Computed values

According to BEEF-vdW, Cu2BiSbS2Cl4 (Amm2) (remark: doubtful: it includes the strain energy of another functional's geometry) has a formation energy of -0.63 eV per atom.
At the RPA@r²SCAN level, tantalum dioxide (TaO2) (Fm-3m, #225) shows a formation energy of -2.52 eV per atom.
At the PET-OMat-S (machine-learned potential) level, RhYH6 (R-3m, #166) shows a formation energy of -0.40 eV per atom.
At the DFT-PBEsol level, Mn2MoN (R-3m) (remark: not the ground state) shows a formation energy of -0.15 eV per atom.
According to DFT-r2SCAN, gallium arsenate (GaAsO4) (C2/m, #12) has a formation energy of -1.55 eV per atom. Experiment gives GaAsO4 (P3121) a formation enthalpy of -240.6 kcal/mol (298 K).
According to rev-vdW-DF2, Pt2MoSe3Te3 (Cm, #8) has a formation energy of -0.20 eV per atom.
At the AM05 level, lead aluminate (PbAl2O4) (P2_1/m, #11) (remark: doubtful: it includes the strain energy of another functional's geometry) shows a formation energy of -2.41 eV per atom.
According to DFT-HSE06, PtPdB (Fdd2, #43) (remark: doubtful: it includes the strain energy of another functional's geometry) has a formation energy of -0.42 eV per atom.
According to r²SCAN+rVV10, TiMnInC (P63mc) has a formation energy of -0.45 eV per atom.
At the rev-vdW-DF2 level, Sn4TiS4Se6 (P3m1, #156) shows a formation energy of -0.55 eV per atom.
According to SevenNet-l3i5 (machine-learned potential), Co5Ru4 (I4/mmm, #139) (remark: doubtful: it relaxed to a cell whose proportions differ from the given one's by over 8%) has a formation energy of 0.14 eV per atom.
At the DFT-PBEsol level, Cd3SnSSe3 (I4mm, #107) shows a formation energy of -0.47 eV per atom.
At the DFT-HSE06 level, SnSi3S8 (C2, #5) shows a formation energy of -0.63 eV per atom.
According to DFT-HSE06, Tl4SSe (C2/m) (remark: doubtful: it includes the strain energy of another functional's geometry) has a formation energy of -0.37 eV per atom.
According to DFT-PBEsol, Rb2K2Pb2SnSi (Amm2) has a formation energy of 0.03 eV per atom.
According to PET-OMat-S (machine-learned potential), Pt6CoW (Fmmm, #69) has a formation energy of -0.17 eV per atom.
According to DFT-PBEsol, ZnPd2Mg (Pm-3m, #221) has a formation energy of -0.64 eV per atom.
According to DFT-r2SCAN, SnTi2PbO6 (Fm-3m, #225) has a formation energy of -2.48 eV per atom.
At the DFT-PBEsol level, Mn5Ta (P-62m) shows a formation energy of 0.13 eV per atom.
According to DFT-PBEsol, LiLaCaSSe2 (Cmcm, #63) has a formation energy of -1.80 eV per atom.
At the PET-MAD-S 1.6 (machine-learned potential) level, TiSn3S7Se (R3m) shows a formation energy of -0.74 eV per atom.
According to MS-PBEl, Zn2AgCu3Si2Te8 (C2, #5) (remark: doubtful: it includes the strain energy of another functional's geometry) has a formation energy of -0.14 eV per atom.
According to DFT-PBEsol, ZnHg2Cd3Te6 (P3m1, #156) has a formation energy of -0.30 eV per atom.
According to DFT-HSE06, Al4ZrTi (F-43m, #216) (remark: doubtful: it includes the strain energy of another functional's geometry) has a formation energy of -0.49 eV per atom.